Computed values

| crystal | system | theory | remark | result |
|---|---|---|---|---|
| amorphous In-Ga-Zn oxide (In:Ga:Zn = 1:1:4) | O atom (bonded to 2 In and 1 Zn; 1.81 Å from the defect) at interstitial H (charge +1; as a hydroxyl; nearest metals In at 2.5 Å, Zn at 2.5 Å, Zn at 2.5 Å, Zn at 2.7 Å and In at 2.8 Å) | LAK on r²SCAN geometries | such values missed their lab check; a learned potential made the glass; includes a lasting rearrangement of the glass | quadrupole coupling C_Q of ¹⁷O 3.09 MHz |
| amorphous oxide of In and Ga in the atomic ratio 1:1 | O atom (bonded to 2 In and 1 Ga at 1.88 to 2.12 Å), no defects, quench #1 | LAK on r²SCAN geometries | such values missed their lab check; a learned potential made the glass | quadrupole coupling C_Q of ¹⁷O 5.66 MHz |
| amorphous In-Ga-Zn oxide (In:Ga:Zn = 2:1:1) | O atom (bonded to 1 In, 2 Ga and 1 Zn at 1.90 to 2.27 Å), defect-free, quenched sample 7 | LAK on r²SCAN geometries | such values missed their lab check; a learned potential made the glass | quadrupole coupling C_Q of ¹⁷O 4.06 MHz |
| amorphous multicomponent oxide with In, Ga and Zn cations in a mole ratio of 3:1:2 | O atom (bonded to 2 In and 1 Ga at 1.82 to 2.10 Å), no defects, quench #2 | LAK on r²SCAN geometries | such values missed their lab check; a learned potential made the glass | quadrupole coupling C_Q of ¹⁷O 4.27 MHz |
| a-InGaZnO4 cooled at a rate of 3 × 10¹² K/s | O atom (bonded to 1 In, 1 Ga and 1 Zn; 3.62 Å from the defect) at interstitial H (charge -1; as a hydroxyl; nearest metals Zn at 2.5 Å, Ga at 2.7 Å, Ga at 2.8 Å, Zn at 2.8 Å and In at 2.9 Å) | r²SCAN | such values missed their lab check; a learned potential made the glass; metals trap two of the electrons, and in HSE06 such forms are almost never as stable as charge +1 | quadrupole coupling C_Q of ¹⁷O 5.14 MHz; field-gradient asymmetry η 0.42 |
| amorphous In-Ga-Zn oxide (In:Ga:Zn = 2:1:2) | O atom (bonded to 1 In, 1 Ga and 1 Zn; 3.66 Å from the defect) at an O vacancy (charge +2; the missing O was bonded to 2 In and 2 Zn; nearest metals In at 2.4 Å, Zn at 2.7 Å, In at 2.8 Å, Zn at 3.2 Å and In at 3.6 Å) | HSE06 on r²SCAN geometries | such values missed their lab check; a learned potential made the glass; includes a lasting rearrangement of the glass | quadrupole coupling C_Q of ¹⁷O 4.05 MHz |
| amorphous oxide of Ga and Zn in the atomic ratio 2:1 | O atom (bonded to 3 Ga at 1.86 to 1.92 Å) (the 2nd highest in coupling of 3 such), no defects, quench #1 | r²SCAN | such values missed their lab check; a learned potential made the glass | quadrupole coupling C_Q of ¹⁷O 6.11 MHz; field-gradient asymmetry η 0.32 |
| amorphous Ga2O3 (a-Ga2O3) | O atom (bonded to 3 Ga; 2.37 Å from the defect) at an O vacancy (charge +2; the missing O was bonded to 3 Ga; nearest metals Ga at 2.0 Å, Ga at 2.1 Å, Ga at 2.7 Å, Ga at 3.0 Å and Ga at 3.0 Å) | HSE06 on r²SCAN geometries | such values missed their lab check; a learned potential made the glass | quadrupole coupling C_Q of ¹⁷O 5.73 MHz |
| amorphous multicomponent oxide with In, Ga and Zn cations in a mole ratio of 10:1:1 | O atom (bonded to 4 In; 2.68 Å from the defect) at an O vacancy (charge +2; the missing O was bonded to 4 In; nearest metals In at 2.3 Å, In at 2.4 Å, In at 2.4 Å, In at 2.8 Å and In at 3.4 Å) | r²SCAN | such values missed their lab check; a learned potential made the glass; the sign means little, as η is near 1 | quadrupole coupling C_Q of ¹⁷O -2.17 MHz; field-gradient asymmetry η 0.97 |
| amorphous oxide of Ga and Zn in the atomic ratio 1:1 | O atom (bonded to 3 Ga; 2.84 Å from the defect) at an O vacancy holding two H (charge +2; as one H on metal and a hydroxyl; the missing O was bonded to 2 Ga and 1 Zn; nearest metals Ga at 1.7 Å, Ga at 2.1 Å, Zn at 2.2 Å, Zn at 3.3 Å and Zn at 3.5 Å) | r²SCAN | such values missed their lab check; a learned potential made the glass | quadrupole coupling C_Q of ¹⁷O 5.82 MHz; field-gradient asymmetry η 0.16 |
| amorphous multicomponent oxide with In, Ga and Zn cations in a mole ratio of 1:3:6 | O atom (bonded to 1 Ga and 3 Zn; 2.78 Å from the defect) at an O vacancy holding one H (charge +1; as H on metal; the missing O was bonded to 2 Ga and 1 Zn; nearest metals Ga at 1.8 Å, Zn at 2.3 Å, Ga at 2.3 Å, Zn at 3.1 Å and Ga at 3.1 Å) | HSE06 on r²SCAN geometries | such values missed their lab check; a learned potential made the glass | quadrupole coupling C_Q of ¹⁷O 2.29 MHz |
| amorphous oxide of In and Zn in the atomic ratio 5:1 | O atom (bonded to 3 In and 1 Zn; 3.80 Å from the defect) at interstitial H (charge +1; as a hydroxyl; nearest metals In at 2.5 Å, In at 2.7 Å, In at 2.8 Å, In at 2.8 Å and In at 2.9 Å) | r²SCAN | such values missed their lab check; a learned potential made the glass | quadrupole coupling C_Q of ¹⁷O -3.02 MHz; field-gradient asymmetry η 0.44 |
| amorphous oxide of In and Zn in the atomic ratio 1:3 | O atom (bonded to 2 In and 2 Zn at 2.04 to 2.16 Å), no defects, quench #3 | LAK on r²SCAN geometries | such values missed their lab check; a learned potential made the glass | quadrupole coupling C_Q of ¹⁷O 2.06 MHz |
| amorphous multicomponent oxide with In, Ga and Zn cations in a mole ratio of 4:1:1 | O atom (bonded to 3 In; 3.29 Å from the defect) at an O vacancy (charge 0; the missing O was bonded to 1 In, 1 Ga and 2 Zn; nearest metals Ga at 1.6 Å, In at 1.7 Å, Zn at 2.4 Å, Zn at 2.5 Å and Zn at 3.5 Å) | HSE06 on r²SCAN geometries | such values missed their lab check; a learned potential made the glass | quadrupole coupling C_Q of ¹⁷O 5.84 MHz |
| amorphous multicomponent oxide with In, Ga and Zn cations in a mole ratio of 2:2:1 | O atom (bonded to 2 In, 1 Ga and 1 Zn at 1.87 to 2.61 Å), no defects, quench #8 | HSE06 on r²SCAN geometries | such values missed their lab check; a learned potential made the glass | quadrupole coupling C_Q of ¹⁷O -2.89 MHz |
| amorphous oxide of In and Zn in the atomic ratio 1:1 | O atom (bonded to 4 In at 2.13 to 2.43 Å), no defects, quench #4 | r²SCAN | such values missed their lab check; a learned potential made the glass | quadrupole coupling C_Q of ¹⁷O -2.59 MHz; field-gradient asymmetry η 0.69 |